Simulation summary

Within PET-OMat-S (machine-learned potential), a (110)-oriented surface of Nb4Pt [C2/m] (13.0 Å film) is found to have an E_surf of 2.14 J m⁻². A (010)-oriented surface of VNbO4 [Pbcn] (17.2 Å film) was studied in PBEsol, where its E_surf equals 1.70 J m⁻². Within MACE-MPA-0 (machine-learned potential), a (001)-oriented surface of Au6Cu5 [Immm] (17.8 Å film) is found to have an E_surf of 0.93 J m⁻². Within r²SCAN, the (110) surface of TaRh2Al [P4/mmm] (6.1 Å film) is found to have an E_surf of 2.55 J m⁻². The (110) surface of Zr4CoAg [P4/mmm] (4.5 Å film) was studied in HSE06 (remark: doubtful: it includes the strain energy of another functional's geometry), where its E_surf equals 1.81 J m⁻². A (110)-oriented surface of Ti3RuZn2 [P4/mmm] (10.9 Å film) was studied in LDA (remark: doubtful: it includes the strain energy of another functional's geometry), where its E_surf equals 2.36 J m⁻². A (101)-oriented surface of Au2Sn [I4/mmm] (13.6 Å film) was studied in PBEsol, where its E_surf equals 0.76 J m⁻². Within r²SCAN+D3(BJ)-ATM, a (11-20)-oriented surface of CdSnO3 [R3c] (8.3 Å film) (remark: doubtful: it includes the strain energy of another functional's geometry) is found to have an E_surf of 1.49 J m⁻². Within PET-OMAD-S (machine-learned potential), a (11-20)-oriented surface of MgLaPt4Al2 [R-3m] (10.7 Å film) is found to have an E_surf of 1.29 J m⁻². Within LDA, a (11-20)-oriented surface of RbLiGeF6 [P312] (7.8 Å film) is found to have an E_surf of 0.85 J m⁻². A (010)-oriented surface of LaNbO4 [P2/c] (17.0 Å film) was studied in PBEsol, where its E_surf equals 1.14 J m⁻². Within r²SCAN+D3(BJ)-ATM, the (100) surface of RhPdAs [P4/nmm] (7.7 Å film) is found to have an E_surf of 1.59 J m⁻².